formula; system; functional; remark; result
a-InGaZnO (In:Ga:Zn = 4:1:1); O atom (bonded to 3 In at 2.06 to 2.14 Å), defect-free, quenched sample 6; r2SCAN; "such values missed their lab check; a learned potential made the glass"; "¹⁷O NMR quadrupolar coupling parameter C_Q 4.06 MHz; electric field gradient asymmetry parameter 0.21"
amorphous In-Ga-Zn oxide (In:Ga:Zn = 1:1:4); "O atom (bonded to 1 In, 1 Ga and 2 Zn; 2.93 Å from the defect) at an O vacancy (charge +2; the missing O was bonded to 1 In, 1 Ga and 2 Zn; nearest metals Zn at 2.6 Å, In at 2.6 Å, Ga at 2.7 Å, Zn at 2.8 Å and Ga at 3.2 Å)"; LAK on r²SCAN geometries; "such values missed their lab check; a learned potential made the glass; the sign means little, as η is near 1"; ¹⁷O NMR quadrupolar coupling parameter C_Q -3.82 MHz
indium zinc oxide (amorphous, 1 In per 3 Zn); O atom (bonded to 2 In and 2 Zn at 2.04 to 2.23 Å), defect-free, quenched sample 7; HSE06 on r²SCAN geometries; "such values missed their lab check; a learned potential made the glass"; ¹⁷O NMR quadrupolar coupling parameter C_Q -3.68 MHz
a-InGaZnO (In:Ga:Zn = 1:2:1); "O atom (bonded to 2 In and 1 Ga; 3.81 Å from the defect) at an O vacancy holding one H (charge -1; as H on metal; the missing O was bonded to 1 In and 2 Ga; nearest metals Ga at 1.9 Å, In at 2.0 Å, Ga at 2.5 Å, Zn at 2.7 Å and In at 3.1 Å)"; LAK on r²SCAN geometries; "such values missed their lab check; a learned potential made the glass; metals trap two of the electrons, and in HSE06 such forms are almost never as stable as charge +1; includes a lasting rearrangement of the glass"; ¹⁷O NMR quadrupolar coupling parameter C_Q 4.80 MHz